DFT results

crystal  symmetry  case  theory  remark  result
CoNi$_3$Si$_8$  Pmmm, orthorhombic  +1.5% isotropic strain within the (001) plane  r2SCAN  doubtful  ΔE vs. the undeformed cell 5.969 meV per atom
ZrTaMn  Imma, orthorhombic  -3% isotropic strain within the (010) plane  PET-OMAD-S (machine-learned potential)  -  ΔE vs. the undeformed cell 27.26 meV per atom; mean in-plane normal stress in the tension-positive convention -9.505 GPa
Au$_2$Cu  P$\bar{3}$m1, trigonal  +1.5% isotropic strain within the (0001) plane  SevenNet-l3i5 (machine-learned potential)  -  ΔE vs. the undeformed cell 3.033 meV per atom; mean in-plane normal stress in the tension-positive convention 1.955 GPa
CSi$_5$N$_8$  I$\bar{4}$, tetragonal  -1.5% axial strain along [001] at fixed cross-section  PET-OMat-S (machine-learned potential)  -  ΔE vs. the undeformed cell 2.754 meV per atom; uniaxial stress (tension positive) -6.527 GPa
Sn$_3$PbSe$_2$Te$_2$  I4/mmm, tetragonal  (001) biaxial strain, ε$_∥$ = +3%, ε$_⊥$ = 0  optB88-vdW  -  ΔE vs. the undeformed cell 20.07 meV per atom; mean in-plane normal stress in the tension-positive convention 3.074 GPa
LiTl$_2$InF$_6$  Fm$\bar{3}$m, cubic  -1% strain applied along the [001] axis  vdW-DF2  -  ΔE vs. the undeformed cell 0.128 meV per atom; uniaxial stress (tension positive) -0.225 GPa
CdSiSeTe$_2$  -  ultrathin sheet, uniaxial strain of +0.5% in the sheet plane, transverse to the shortest primitive vector  PBE  -  ΔE vs. the undeformed cell -0.014 meV per atom; uniaxial membrane stress (negative in compression) 0.107 N/m
Ga$_2$NP  P3m1, trigonal  -1.5% strain applied along the [11$\bar{2}$0] axis  PET-OMat-S (machine-learned potential)  -  ΔE vs. the undeformed cell 1.698 meV per atom; uniaxial stress (tension positive) -2.268 GPa
GeSe$_2$  -  ultrathin sheet, strained +3.2% along both in-plane axes  PBE  -  ΔE vs. the undeformed cell 16.92 meV per atom; mean in-plane 2D stress (positive = tensile) 2.422 N/m
CdZnS2  P3m1  -3.6% uniaxial strain along [1-100]  Stillinger-Weber (force field)  -  ΔE vs. the undeformed cell 9.676 meV per atom; uniaxial stress (tension positive) -3.686 GPa
Cu2InAlO4  C2/m  +1% uniaxial strain along [100], other dimensions held  PBE  -  ΔE vs. the undeformed cell 1.410 meV per atom; uniaxial stress (tension positive) 3.618 GPa
KIr4O8  I4/m  +2% uniaxial strain along [001]  PBE  -  ΔE vs. the undeformed cell 5.220 meV per atom; uniaxial stress (tension positive) 6.897 GPa
WSiGe  P3$_2$12, trigonal  +1.5% strain applied along the [0001] axis  r2SCAN+D3(BJ)-ATM  -  ΔE vs. the undeformed cell 3.050 meV per atom; uniaxial stress (tension positive) 4.577 GPa
Ba2SrTi3O9  Cmmm  -0.75% uniaxial strain along [001]  MACE-MPA-0+D3(BJ) (machine-learned potential)  -  ΔE vs. the undeformed cell 0.566 meV per atom; uniaxial stress (tension positive) -1.946 GPa
Ti2TaNi2Al11  P4mm  +3% biaxial strain in the (100) plane  EAM (force field)  -  ΔE vs. the undeformed cell 3.905 meV per atom; mean in-plane normal stress in the tension-positive convention 1.134 GPa
MgCdTe$_2$  P$\bar{4}$m2, tetragonal  +1.2% strain applied along the [001] axis  PBEsol  -  ΔE vs. the undeformed cell 0.298 meV per atom; uniaxial stress (tension positive) 0.264 GPa
WO3  Pbca  -1% uniaxial strain along [001]  PET-OMat-S (machine-learned potential)  doubtful  ΔE vs. the undeformed cell 2.425 meV per atom; uniaxial stress (tension positive) -5.339 GPa
InGaS$_2$  P$\bar{6}$m2, hexagonal  (0001) biaxial strain, ε$_∥$ = +4.5%, ε$_⊥$ = 0  PBE+D3(BJ)  -  ΔE vs. the undeformed cell 30.17 meV per atom; mean in-plane normal stress in the tension-positive convention 4.228 GPa
Au$_4$InBi  R3, rhombohedral  +1.5% strain applied along the [0001] axis  LDA  -  ΔE vs. the undeformed cell 1.121 meV per atom; uniaxial stress (tension positive) 1.191 GPa
CaI2  Pnnm  +1.6% uniaxial strain along [010]  LDA  -  ΔE vs. the undeformed cell 0.527 meV per atom; uniaxial stress (tension positive) 0.288 GPa
Co5Pd  R32  -2% uniaxial strain along [1-100]  SevenNet-0 (machine-learned potential)  -  ΔE vs. the undeformed cell 1.813 meV per atom; uniaxial stress (tension positive) -2.572 GPa
trigonal Ge$_2$Sb$_2$Te$_5$  -  +2% axial strain along [1$\bar{1}$00] at fixed cross-section  rev-vdW-DF2  -  ΔE vs. the undeformed cell 3.015 meV per atom; uniaxial stress (tension positive) 1.581 GPa
C15 ZrMo2  Fd-3m  +0.8% uniaxial strain along [110]  PET-OMAD-S (machine-learned potential)  -  ΔE vs. the undeformed cell 0.374 meV per atom; uniaxial stress (tension positive) 0.851 GPa
cinnabar-type HgSe  -  +0.5% isotropic strain within the (0001) plane  SevenNet-l3i5+D3(BJ) (machine-learned potential)  -  ΔE vs. the undeformed cell 0.135 meV per atom; mean in-plane normal stress in the tension-positive convention 0.166 GPa
Hg$_4$ZnTe$_5$  I$\bar{4}$m2, tetragonal  (110) biaxial strain, ε$_∥$ = +2.25%, ε$_⊥$ = 0  Stillinger-Weber (force field)  -  ΔE vs. the undeformed cell 9.522 meV per atom; mean in-plane normal stress in the tension-positive convention 2.014 GPa
cubic LaAlO3  Pm-3m  +1.5% uniaxial strain along [110]  CHGNet 0.3.0+D3(BJ) (machine-learned potential)  -  ΔE vs. the undeformed cell 1.997 meV per atom; uniaxial stress (tension positive) 3.980 GPa
ZrMo$_3$S$_8$  Pmm2, orthorhombic  +2.4% isotropic strain within the (010) plane  GFN1-xTB (tight binding)  doubtful: it relaxed to a cell whose proportions differ from the given one's by over 8%  ΔE vs. the undeformed cell 11.28 meV per atom; mean in-plane normal stress in the tension-positive convention 3.875 GPa
GeSi$_4$C$_4$Sn  Imm2, orthorhombic  +2% isotropic strain within the (001) plane  PBE  doubtful  ΔE vs. the undeformed cell 8.944 meV per atom
InGa2As2Sb  Imm2  +1% biaxial strain in the (001) plane  r2SCAN  -  ΔE vs. the undeformed cell 1.529 meV per atom; mean in-plane normal stress in the tension-positive convention 0.912 GPa
C  -  ultrathin sheet, strained +1% along both in-plane axes  LDA  -  ΔE vs. the undeformed cell 6.798 meV per atom; mean in-plane 2D stress (positive = tensile) 4.112 N/m
GaAlAs2  P3m1  -1.6% biaxial strain in the (0001) plane  PBE+D3(BJ)  -  ΔE vs. the undeformed cell 6.328 meV per atom; mean in-plane normal stress in the tension-positive convention -2.776 GPa
Rb2CaH4  I4/mmm  -3% biaxial strain in the (110) plane  PET-MAD-S 1.6 (machine-learned potential)  -  ΔE vs. the undeformed cell 5.249 meV per atom; mean in-plane normal stress in the tension-positive convention -1.402 GPa